Computed values

lone W atom on unsupported monolayer 1H-MoS2 with one S vacancy on the upper face, under 6% in-plane biaxial tension, at the transition state for passing through
functional: r2SCAN+rVV10
atom height above the monolayer mid-plane: -0.90 Å
atoms-in-molecules (AIM) charge on W: 0.86 e
m_Hirshfeld(W): 0.04 μ_B
total magnetic moment: 0 μ_B
closest W–S distance: 2.35 Å
closest W–Mo distance: 2.48 Å

amorphous InGaZnO4 (cooled at 3 K/ps), Zn atom (bonded to 4 O at 1.95 to 2.07 Å), defect-free, quenched sample 2
functional: r2SCAN
remark: such values missed their lab check; a learned potential made the glass
⁶⁷Zn C_Q: -19.6 MHz
electric-field-gradient (EFG) asymmetry η: 0.80

Q³ α-cristobalite SiO2(101) surface (4.9 SiOH nm⁻²), band of the Si-O stretch of OH bonded to Si (mixed with the bend of OH bonded to Si; motion of the slab's own bonds; 2 modes per cell) at the reacting site before the step Mo(CO)6 → Mo(CO)5* + CO, 1.6 nm² cell
functional: PBEsol
remark: not checked against measurements; rough, from few k-points
integrated IR absorption intensity per cell, summed over both in-plane polarisations: 310 km/mol

Hf adatom on a free-standing 1H-MoS2 monolayer containing a single top-layer S vacancy, where it lands from above
functional: r2SCAN+rVV10
remark: this method missed its lab check
atom height above the monolayer mid-plane: 1.97 Å

SiClI* → SiI* + Cl* on Ru/Si-terminated RuSi(110) with the CsCl structure
functional: optB88-vdW//rev-vdW-DF2
remark: the same calculation in rev-vdW-DF2 missed its lab check
forward activation barrier from the adsorbed reactant: 0.56 eV

CaCu5-type Cu5La
functional: r2SCAN+SOC
remark: not checked against measurements
square of the intraband plasma energy along the a axis: 16.3 eV²
squared Drude plasma frequency (ħω_p)² along c: 43.0 eV²

gas-phase dissociative ionization e⁻ + PbMe4 → PbMe3 + CH3⁺ + 2 e⁻
functional: PBE0-D3(BJ)//ωB97X-D3(BJ)
remark: not checked against measurements
thermodynamic threshold (T = 0 K): 12.36 eV

a-In2O3, O atom (bonded to 4 In at 2.15 to 2.34 Å), defect-free, quenched sample 2
functional: r2SCAN
remark: such values missed their lab check; a learned potential made the glass
oxygen-17 quadrupolar coupling C_Q: 2.70 MHz
electric-field-gradient (EFG) asymmetry η: 0.71

Ta2AlC (P63/mmc), H trapped at a vacancy of Al, H next to 3 Ta
functional: r2SCAN
lowest of the three local vibrational mode energies of H (host atoms fixed): 130 meV
intermediate ħω of the three localized H modes in a rigid host lattice: 145 meV
highest vibrational mode energy ħω of H (host atoms fixed): 145 meV

oxygen-deficient antipolar Pbca ZrO2 with cation fractions of 6.25% Gd and 3.12% Ti compensated by vacancies at 1.56% of the oxygen positions, stress-free, one quasi-random Zr29Gd2TiO63 cell
functional: HSE06 on r2SCAN+rVV10 geometries
remark: not checked against measurements; 4f levels left out
computed VBM–CBM gap (counting any defect levels): 4.9 eV

bare Ir(111) slab, C atom (bonded to 3 H and C; C-C 1.52 Å) of intact adsorbed Ru(EtCp)2, coverage 0.98 per nm²
functional: r2SCAN on r2SCAN+rVV10 geometries
remark: partly dissociated, with a bond stretched by over 18%; at best metastable, as a reacted form is lower
ground-state Bader charge of C: 0.01 e

SiClI3 adsorbed on Si-terminated hexagonal MoSi2(10-11)
functional: detailed balance with unit sticking on r2SCAN+rVV10//rev-vdW-DF2
remark: the same calculation in rev-vdW-DF2 missed its lab check on binding energies
log10 of the thermal desorption rate constant k_des in s⁻¹ at 200 °C: 10.4
log10 of the thermal desorption rate constant k_des in s⁻¹ at 300 °C: 11.6
log10 of the thermal desorption rate constant k_des in s⁻¹ at 400 °C: 12.3

gas-phase intermediate on the protolysis route from RhCl(PF3)2 + N2H4 to Rh(NH2NH)(PF3)2 + HCl, singlet, whose only reacting bonds are the old H-N and the new Rh-N
functional: ωB97X-D3(BJ)
d(Rh–Cl) for the bond broken by the reaction: 3.90 Å
Mayer bond order for the rhodium–chlorine bond that undergoes cleavage in the reaction: 0.06
d(H–N) for the bond broken by the reaction: 1.06 Å
Mayer bond order for the hydrogen–nitrogen bond that undergoes cleavage in the reaction: 0.80
distance between the Rh and N atoms that become bonded in the reaction: 2.06 Å
MBO of the Rh–N bond that forms in the reaction: 1.10

niobium (No. 229), migration of a substitutional Si impurity atom into a neighboring V_Nb, 2.86 Å jump with fractional vector 0.5, 0.5, 0.5
functional: r2SCAN + a wind-force scattering model
remark: this method missed its lab check; its sign is often wrong in transition metals
wind effective charge–resistivity product K for current along the hop direction (negative if the atom is pushed with the electrons): 70 μΩ-cm

otherwise H-covered Si(001) with a (2×1) reconstruction, reaction B2H6(g) → BH3* + BH3(g) (dissociative adsorption; one BH3 stays on the Si atom) at the two atoms of one dimer (bare Si and bare As), 2.36 nm² cell
functional: HSE06-D3(BJ)//r2SCAN+rVV10
remark: not checked against measurements
ΔE_ads before reaction (negative if bound): -0.27 eV
reaction energy from separated reactants to separated products: 1.20 eV

the reaction B2* → 2 B* on Rh(211)
functional: optB88-vdW//rev-vdW-DF2
remark: not checked against measurements
ΔE of reaction with adsorbates at infinite separation: -1.08 eV

Si(111), with one H on each top Si atom, reaction Si-H* + SiCl4 → Si-SiCl3* + HCl (ligand exchange on a hydrogen-ended surface), 1.15 nm² cell
functional: r2SCAN+rVV10
change in outward dipole moment per cell from the initial surface to the transition state: -0.30 e Å
q_Hirshfeld(reacting H) at the TS: -0.04 e
q_Hirshfeld(reacting Cl) at the TS: -0.17 e
change in outward dipole moment per cell from the pre-reaction to the post-reaction surface (any gaseous product removed): -0.19 e Å

gas-phase reaction TeH(NHMe) → TeH + NHMe
functional: ωB97M-V//PBE0-D3(BJ)
remark: not checked against measurements; spin-orbit coupling is treated only roughly
bond dissociation enthalpy, ΔH_298: 183.8 kJ/mol
Gibbs free energy change of the reaction at 298 K and 1 bar: 139 kJ/mol
Gibbs free energy change of the reaction at 500 K and 1 bar: 109 kJ/mol
Gibbs free energy change of the reaction at 700 K and 1 bar: 80 kJ/mol

the reaction CH3C(CH2)CH3* + O* → CH3C(CH2)CH2* + OH* on Mo(111)
functional: rev-vdW-DF2
remark: this method missed its lab check
activation energy Ea (reference: reactants adsorbed separately): 0.75 eV

gas-phase reaction MoF5 + HCl → MoClF4 + HF
functional: transition-state theory with Eckart tunneling on CCSD(T)//ωB97X-D3(BJ)
remark: the same calculation in ωB97M-V missed its lab check on rates; its basis overbinds saddles with such heavy atoms, so the barrier is probably too low
decadic logarithm of the reaction rate constant in cm³ per molecule per second at 100 °C in the high-pressure limit: -14.3
decadic logarithm of the reaction rate constant in cm³ per molecule per second at 200 °C in the high-pressure limit: -14.1
decadic logarithm of the reaction rate constant in cm³ per molecule per second at 300 °C in the high-pressure limit: -14.0
decadic logarithm of the reaction rate constant in cm³ per molecule per second at 400 °C in the high-pressure limit: -13.8

gaseous InMe2(NEtMe), name: (ethylmethylamido)dimethylindium
functional: ωB97M-V//ωB97X-D3(BJ)
ΔE_relax (cation, neutral geometry → cation geometry): -0.50 eV

t-phase ZrO2 (P42/nmc) with 6.25% Ga (cation-site basis) and 1.56% compensating O vacancies (O-site basis), stress-free, one quasi-random Zr30Ga2O63 cell
functional: HSE06 on r2SCAN+rVV10 geometries
remark: the same calculation in r2SCAN+rVV10 missed its lab check
energy difference from the polar Pca2_1 phase, E − E(Pca2_1): 1.4 meV per formula unit

zinc-blende GaSb (F-43m), Zn on Ga's site
functional: r2SCAN+rVV10 with HSE06 band edges
remark: this method missed its lab check
highest stable defect charge state: 0.00 e
lowest stable defect charge state: -1 e

Ni2ScSi2 (No. 139), r2SCAN structure
functional: HSE06
⟨vF⟩: 6.50 ×10⁵ m/s

NbAs (I41md), free-standing 0.59 nm thick (001) film, 4 atomic layers, unlike faces with the top one Nb-terminated, with 8.3 H atoms/nm² adsorbed in an ordered layer on the top face
functional: r2SCAN
remark: magnetic here, unlike the bulk, perhaps spuriously
relaxed interlayer spacing d_1,2 (layers numbered from the top): 0.950 Å
relaxed interlayer spacing d_2,3 (layers numbered from the top): 1.971 Å
relaxed interlayer spacing d_3,4 (layers numbered from the top): 1.022 Å

isolated neutral C–K diatomic system, lowest electronic state found, classical scattering by the repulsive part of the potential, K striking C at rest, by laboratory energy
functional: scalar-relativistic r2SCAN
remark: not checked against measurements
nuclear stopping power per unit atomic number density at 426 eV: 314 eV Å²
nuclear stopping power per unit atomic number density at 1277 eV: 516 eV Å²
nuclear stopping power per unit atomic number density at 4255 eV: 691 eV Å²
nuclear stopping power per unit atomic number density at 12766 eV: 799 eV Å²

zinc-blende indium phosphide (No. 216), Ir(In), net spin 1 μB at charge +1 and 2 μB at charge 0
functional: HSE06
remark: the spin is unsure; such energies were too low in their lab check
Eem^vert (e⁻ capture, initial q = +1): 0.47 eV
Franck-Condon photoionization energy for electron release from charge 0: 0.83 eV
Eem for hole capture at q = 0 (vertical, if radiative): 0.52 eV
optical ionization energy (vertical) for hole detrapping from charge +1: 0.88 eV

a 5-layer stack of WSe2 in AbA BaB AcA BaB AbA stacking, sites lettered from the bottom, anions in capitals
functional: rev-vdW-DF2
remark: not checked against measurements
fixed lattice constant (a = a_monolayer): 3.299 Å
binding energy per pair of adjacent layers: 22.79 meV/Å^2
ΔV (top vacuum − bottom vacuum): 0.0 mV
2D electric polarization along the upward surface normal: 0.000 pC/m

isolated neutral In–Re diatomic system, lowest electronic state found, head-on collision, by centre-of-mass energy
functional: scalar-relativistic r2SCAN
remark: not checked against measurements
r_min(E = 300 eV): 0.983 Å
r_min(E = 1000 eV): 0.741 Å
r_min(E = 3000 eV): 0.546 Å

freestanding ZrO2 membrane with (101) faces and 6 cation layers, derived from the tetragonal P42/nmc polymorph, indexed on a 3.6 × 3.6 × 5.2 Å cell, bare, doped with 1 Ti for Zr per 45 Å² cell, dopants in the outermost cation layer
functional: r2SCAN+rVV10
remark: not checked against measurements; the k-mesh can miss a band edge
E_vac − E_VBM at the surface closest to the dopants: 7.04 eV
ionization energy I of the face farther from the dopants: 7.15 eV
χ (dopant-side surface): 3.46 eV
EEA at the face opposite the dopant side: 3.57 eV
computed VBM–CBM gap (counting any surface states): 3.6 eV

silicon carbide (No. 186), 4H polytype, in uniaxial strain normal to (0001), lateral lattice held
functional: r2SCAN
relative change in volume ΔV/V0 under 16.5% tensile strain: 16.5 %
relative change in volume ΔV/V0 under 18% tensile strain: 18.0 %

aqueous conversion of [In(C7H6N2)(OH)(H2O)4]²⁺ (octahedral, singlet, ligand bound by 1 ring N, protonated at ring N) to [In(C7H6N2)(OH)(H2O)3]²⁺ (trigonal bipyramidal, singlet, ligand bound by 1 ring N, protonated at ring N), balanced by liquid water; ligand, in any protonation state: benzimidazole
functional: PBE0-D3(BJ)/SMD//B3LYP-D4 with no outer waters
remark: not checked against measurements
standard Gibbs free energy change at 25 °C: 13.8 kJ/mol